Simulation summary

hafnium zirconium oxide (HfZrO$_4$) [Pc], W$_\text{Hf}$-Sc$_\text{Hf}$ associate, atomically ordered alloy, global-minimum geometry for each charge state q by HSE06 (remark: the supercell may bias an open shell's anisotropy; it may have changed its form; not checked against measurements) => (0/-1) charge transition level above the VBM at +2% biaxial strain in the (001) plane 3.717 eV
gallium nitride (GaN), F$_\text{i}$-Be$_\text{Ga}$ associate, energetically preferred configuration in each charge state by HSE06 (remark: a charge isn't stable at this strain; not checked against measurements) => (0/-1) charge transition level above the VBM at +2% biaxial strain in the (001) plane 1.981 eV
monoclinic Ga$_2$O$_3$, Zn$_\text{Ga}$-Ti$_\text{Ga}$ associate, energetically preferred configuration in each charge state by HSE06 (remark: the supercell may bias an open shell's anisotropy; its two charges lie on unlike sites or axes; a charge isn't stable at this strain; not checked against measurements) => (0/-1) charge transition level above the VBM at +2% biaxial strain in the (001) plane 3.897 eV